Calculated properties

lanthanum oxytelluride (space group I4/mmm, No. 139), temperature: 300, bands: hse06, carriers: holes, doping: 19 / strained cells' levels (r2SCAN, without spin-orbit coupling) / DP constant for holes 5.3 eV
ZnBe2S3 (space group Imm2, No. 44), temperature: 300, bands: hse06, carriers: holes, doping: 19 / strained cells' levels (r2SCAN, without spin-orbit coupling) / DP constant for holes 2.9 eV